{"formula": "K-terminated KMgF3(001) (cubic perovskite structure) covered by Rh(111)", "xc": "r2SCAN+rVV10", "spacing [Å]": 2.89}
{"formula": "Sr2FeRuO6", "sg": "Fm-3m", "xc": "r2SCAN + spin-orbit coupling", "orbital moments (spins along [1 1 −1], Fe) [μB]": 0.018, "orbital moments (spins along [1 1 −1], Ru) [μB]": -0.013, "orbital moments (spins along [1 −1 0], Fe) [μB]": 0.018, "orbital moments (spins along [1 −1 0], Ru) [μB]": -0.015}
{"formula": "K2NiF4-type SnSr2O4", "sg": "I4/mmm", "case": "native Sn interstitial", "xc": "r2SCAN with HSE06 band edges", "classical barrier to nonradiative capture (electron capture at charge +4) [eV]": 0.09}
{"formula": "Ca3TeSe2", "sg": "P-3m1", "xc": "HSE06 + spin-orbit coupling", "undoped Seebeck coefficient (a, 900 K) [μV/K]": -207, "undoped Seebeck coefficient (c, 900 K) [μV/K]": -1172}
{"formula": "C10H10CoN4O4", "sg": "P2_1/c", "xc": "r2SCAN+rVV10", "mean Bader charge (Co) [e]": 1.44, "mean Bader charge (C) [e]": 0.78, "mean Bader charge (O) [e]": -1.27, "mean Bader charge (N) [e]": -1.33, "mean Bader charge (H) [e]": 0.12}
{"formula": "LiPb2SbTe4", "sg": "P2/m", "xc": "r2SCAN+rVV10", "field gradient Vzz (Li) [×10²¹ V/m²]": 0.01, "quadrupole coupling size (Li) [MHz]": 0.0093, "highest NQR line (Li) [MHz]": 0.0047}
{"formula": "Cu4Mg9Y11", "sg": "Cmmm", "xc": "r²SCAN", "field gradient Vzz (Cu) [×10²¹ V/m²]": 3.98, "field gradient's asymmetry (Cu)": 0.58, "quadrupole coupling size (Cu) [MHz]": 21.2, "highest NQR line (Cu) [MHz]": 11.2}
{"formula": "AuBa6As", "sg": "P-31c", "xc": "r²SCAN", "spin polarisation at Fermi level [%]": -15}
{"formula": "HfAu4", "sg": "Pnma", "xc": "r²SCAN", "field gradient Vzz (Hf) [×10²¹ V/m²]": -3.91}
{"formula": "Au6SrGe", "sg": "R-3m", "case": "Mössbauer hyperfine parameters of 197Au", "xc": "r²SCAN", "quadrupole splitting (Au) [mm/s]": -1.71, "field gradient Vzz (Au) [×10²¹ V/m²]": -16.1, "field gradient's asymmetry (Au)": 0.05}
{"formula": "ilmenite SnZnO3", "case": "Sb dopant on a Sn site, in the growth that favours it most", "xc": "r2SCAN with HSE06 band edges", "formation energy with Fermi level in mid gap [eV]": -1.37}
{"formula": "Ga12Pt6Sr", "sg": "R-3m", "xc": "r²SCAN", "field gradient Vzz (Pt) [×10²¹ V/m²]": -4.53, "field gradient's asymmetry (Pt)": 0.25}
{"formula": "RuBiO4", "sg": "Cmcm", "xc": "r2SCAN + spin-orbit coupling", "magnetic anisotropy constant [MJ/m³]": 0.68, "magnetic anisotropy energy [meV per magnetic atom]": 0.33}
{"formula": "interface of AlAs with In0.5625Al0.4375P on a (001) AlP0.6875Sb0.3125 substrate", "xc": "HSE06 + spin-orbit coupling", "electron barrier from the first layer into the second [eV]": 0.116}
{"formula": "OsCa2IO6", "sg": "C2/m", "xc": "r²SCAN", "field gradient Vzz (Os) [×10²¹ V/m²]": -32.4, "field gradient's asymmetry (Os)": 0.21}
{"formula": "TaS3", "sg": "P2_1/m", "case": "electron carriers", "xc": "r2SCAN + spin-orbit coupling", "remark": "The undoped crystal's own electrons and holes change the coefficient by 10 μV/K or more up to 10¹⁹ per cm³ at 300 K, up to 10²⁰ at 600 K and up to 10²⁰ at 900 K, and the second set's often at heavier doping and lower temperature too. Those values hang on the gap, and on giving electrons and holes the same relaxation time. r2SCAN usually makes a gap too narrow. HSE06 gives these bands a gap of 0.49 eV", "Seebeck coefficient at 900 K (doping 1e+18 per cm³) [μV/K]": -15, "Seebeck coefficient at 900 K (doping 1e+19 per cm³) [μV/K]": -24}
{"formula": "La10Se19", "sg": "P4_2/n", "xc": "r2SCAN+rVV10 shifted to the HSE06 gap", "direct absorption at 589 nm [per μm]": 33}
{"formula": "Cd2TeS", "sg": "I-42d", "xc": "r2SCAN+rVV10 and r2SCAN", "hole polaron mass [m_e]": 0.58}
{"formula": "GaAuCa4", "sg": "C2/c", "case": "Mössbauer hyperfine parameters of 197Au", "xc": "r²SCAN", "quadrupole splitting (Au) [mm/s]": 1.39, "field gradient Vzz (Au) [×10²¹ V/m²]": 12.9, "field gradient's asymmetry (Au)": 0.36}
{"formula": "Pt14MnCr", "sg": "P4/mmm", "xc": "r2SCAN + spin-orbit coupling", "orbital moments (spins along c, Mn) [μB]": 0.035, "orbital moments (spins along [110], Mn) [μB]": 0.040}
{"formula": "Zn2Au3Sr3", "sg": "Cmcm", "xc": "r²SCAN", "field gradient Vzz (Zn) [×10²¹ V/m²]": 3.17, "quadrupole coupling size (Zn) [MHz]": 9.36, "highest NQR line (Zn) [MHz]": 2.81}
{"formula": "RbOsCl6", "sg": "R-3m", "xc": "r2SCAN + spin-orbit coupling", "magnetic anisotropy constant [MJ/m³]": 2.24, "magnetic anisotropy energy [meV per magnetic atom]": 3.0}
{"formula": "ScMnCu4Al2", "sg": "P4/mmm", "xc": "r2SCAN + spin-orbit coupling", "magnetic anisotropy constant [MJ/m³]": -0.092, "magnetic anisotropy energy [meV per magnetic atom]": -0.064}
{"formula": "Sn4AuIr3Ba2", "sg": "P-4m2", "xc": "r²SCAN", "quadrupole coupling size (Au) [MHz]": 201, "highest NQR line (Au) [MHz]": 101}